## reaction 5 Ti(CH3)2Cp2(g) + 3/2 Si3H8(g) → Ti5Si3(s) + 10 CpH(g) + 5 C2H4(g) + 3 H2(g) + 3/2 SiH4(g)
optB88-vdW//rev-vdW-DF2 results
remark: this method missed its lab check, putting depositions too far uphill
electronic energy of reaction: 8.35 eV
reaction free energy at 200 °C with each gas at 1 bar: -1.14 eV
reaction free energy at 300 °C with each gas at 1 bar: -2.96 eV
reaction free energy at 400 °C with each gas at 1 bar: -4.74 eV